Simulation summary

Compound  Symmetry  System  Method  Remark  Result
NbF5 adsorbed on Si-terminated NbSi2(10-12) precovered with 9.8 H per nm²  -  1.53 nm² cell  RPBE//rev-vdW-DF2  the same calculation in rev-vdW-DF2 missed its lab check on clean surfaces; it may split as it lands  binding energy to the surface (negative if bound) 0.03 eV
dissociation of adsorbed BH2F into adsorbed BH2 and F on Pt(111)  -  -  rev-vdW-DF2  this method missed its lab check; only an estimate, as no saddle converged; a reactant or product has no intact minimum  apparent activation energy relative to the gas-phase reactant -0.04 eV
hexagonal 2H-MoTe2 (P63/mmc) with Te sites 2.08% occupied by Sb (5.4×10²⁰ dopants/cm³)  -  bulk layered crystal, periodic array of neutral dopants, at the undoped r2SCAN+rVV10 lattice, no spin-orbit coupling  HSE06 on r2SCAN+rVV10 geometries  this method missed its lab check  computed band gap change of the undoped host at the same hole concentration in a jellium background -0.024 eV
bare C54-phase TiSi2(001)  -  Cl atom (bonded to W, and to Ti of the surface; one of 4 alike) of intact adsorbed WCl5, coverage 0.64 per nm²  r2SCAN+rVV10  the thin slab distorts; the surface is metastable, as it has a lower form; at best metastable, as a reacted form is lower  bond length d(Cl-W) 2.62 Å; d(Cl–Ti_surf) 2.64 Å; vertical distance above the highest heavy atom of the adsorbate-free surface 2.3 Å
a shorted capacitor of wurtzite ZnO (0001) between V-ended VN(111) electrodes  -  8 cation planes thick, rock-salt VN strained to fit the film, single domain  RPBE on r2SCAN+rVV10 geometries  the same calculation in r2SCAN+rVV10 missed its lab check; an electrode reconstructed; an interface reacted; carriers spilled into the film in r2SCAN+rVV10, so barriers and fields reflect a pinned band edge, not the interface; includes any change in the interface's bonding  electron barrier change ΔΦn upon polarization switching (away from the electrode minus toward it) -1.05 eV
monoclinic ZrO2  P21/c  Tc on Zr's site, charge -1, spin 1, about C1 symmetry, nucleus: Tc with 6 O at 2.00 to 2.22 Å, part of the defect and with the most spin  HSE06  -  spin-up minus spin-down electron count in the atom's Voronoi cell 1.702 electrons; s contribution to the site's PAW-sphere spin magnetisation 0.007 electrons; integrated p spin density inside the atomic PAW sphere 0.005 electrons; d-orbital spin population in the atom's PAW sphere 1.574 electrons; f-orbital spin population in the atom's PAW sphere 0.001 electrons
Er-substituted polar orthorhombic Hf0.5Zr0.5O2 with Er on 6.25% of cation sites and 1.56% of the O sites vacant to compensate it  -  (001) film at 0% biaxial strain, one quasi-random Hf15Zr15Er2O63 cell, uniform polarization reversal with oxygen crossing the cation planes, through Pbcm  PBEsol  not checked against measurements  polarisation switching barrier 152.6 meV per formula unit; energy of the switched state relative to the initial state, with the dopant sites unchanged 3.1 meV per formula unit; half the switched polarization along c 66.4 μC/cm2
Si(100)-(2×1), with one OH and one H on each dimer, and every OH on the same side of the row  -  band of the antisymmetric Mo-O stretch of O bonded to Mo (one mode per cell) at the reacting site before the step O-H* + O-MoO2Cl* → (O)2MoO2* + HCl (earlier: MoO2Cl2 binds at O-H and loses Cl as HCl), 1.2 nm² cell  rev-vdW-DF2  -  mean length of the bonds involved in the stretch 1.713 Å